DFT results

tetragonal Co5Al2In (space group I4/mmm) by HSE06 (remark: doubtful: the cell and its end members may not have kept one structure) → mixing energy relative to Co5Al3 and Co5In3 in the Im-3m structure 63.46 meV/atom